Calculated properties

| crystal | space group | theory | remark | formation enthalpy [eV/atom] |
|---|---|---|---|---|
| stannite-type Ag2ZnGeSe4 | - | LDA | doubtful: it includes the strain energy of another functional's geometry | -0.22 |
| Al2 Au1 Pd1 | P-3m1 | LDA | - | -0.55 |
| ordered Hf0.5Ti0.5Zr2Ga2 | P4/m | PBEsol | - | -0.56 |
| SnSb6Te10 | R-3m | LDA | doubtful: it includes the strain energy of another functional's geometry | -0.13 |
| Ag1 Cu1 P1 S4 | I-4 | mBEEF | doubtful: it includes the strain energy of another functional's geometry | -0.23 |
| Al1 As2 Sc5 Zr1 | Amm2 | OFR2 | doubtful: it includes the strain energy of another functional's geometry | -0.75 |
| Hf1 Se4 Sr2 | P21/m | PET-OMat-S (machine-learned potential) | - | -1.65 |
| O1 Sn1 Zn3 | Pm-3m | PBEsol | - | -0.15 |
| PbTeS4 | P2/m | MS0 | doubtful: it includes the strain energy of another functional's geometry | 0.09 |
| SrPd4O8 | R-3m | PBEsol | doubtful: the cells may be in different spin or electronic states, so their differences needn't come from the stated change | -0.84 |
| Nb8 Re1 | I4/mmm | HSE06 | - | -0.11 |
| RbIBr6 | R-3m | PBEsol | - | -0.67 |
| Co3 Ir1 Ni1 | Imm2 | r2SCAN | - | 0.05 |
| Mo1 N5 Zr4 | R-3m | r2SCAN | - | -1.63 |
| HfSi3O8 | C2/m | r2SCAN | - | -3.03 |
| lithium hexafluoroplumbate | R3 | HSE06 | - | -2.47 |
| Ag1 In1 S1 Se2 Sr1 | Cmcm | SevenNet-0 (machine-learned potential) | - | -0.89 |
| Ag1 Au3 Ni8 | P-6m2 | PET-OMat-S (machine-learned potential) | - | 0.25 |
| H6 Mg1 V1 | R-3m | RPA@PBEsol | doubtful: it includes the strain energy of another functional's geometry | 0.41 |
| ordered Mg0.5Zn0.5Se | I-42d | MS1 | - | -1.01 |
| NaCuFeTeSe | P3m1 | PET-OMat-S (machine-learned potential) | - | -0.31 |
| MoTiSe3Te | Cm | r²SCAN+rVV10 | - | -0.76 |
| B2 Mn5 | C2/c | PET-OMat-S (machine-learned potential) | - | -0.31 |
| Cs1 Hg1 Rb1 Te1 | P-43m | r2SCAN | - | -0.92 |